GGA-PBE gives tetragonal InPS4 [I-4] (at a pressure of 4 GPa) a volume change of -14.32 %. GGA-PBEsol gives ZrNb4VN6 [P3m1] (at 8 GPa) a volume change of -2.347 %.